Simulation summary

| Compound | System | Theory | Remark | Result |
|---|---|---|---|---|
| Ge(100)-(2×1):H with one H on each dimer atom | etch step (*Ge)2GeF2 + F(g) → (*Ge)GeF3 + *Ge• (F• breaking the Ge-Ge back bond; once the site has reacted with 1 HF), 1.28 nm² cell | r²SCAN+rVV10 | this method missed its lab check on barriers; a barrierless path may exist; its electronic state is in doubt; semilocal DFT tends to lower or remove radicals' barriers; the saddle covers only part of the step; the saddle may be that of another motion | activation barrier (from the start of the path) 0.19 eV; transition-state energy (relative to the separated reactants) -2.70 eV; reverse barrier (from an intermediate) 0.56 eV |
| (101) face of α-cristobalite (SiO$_{2}$) bearing 4.9 single silanols (≡Si–OH) per square nanometre | reaction O-AlMe(OH)* + H2O → O-Al(OH)2* + CH4 (co-reactant's ligand exchange; following O-H* + AlMe3 → O-AlMe2* + CH4 and then O-AlMe2* + H2O → O-AlMe(OH)* + CH4; the grafted Al is bonded to one O and one OH of the surface), 1.63 nm² cell | HSE06-D3(BJ)//r²SCAN+rVV10 | r2SCAN+rVV10 missed its lab check on barriers | activation barrier (from the adsorbed state) 1.40 eV; transition-state energy (relative to the separated reactants) 0.32 eV; reverse barrier (from the adsorbed products) 1.77 eV |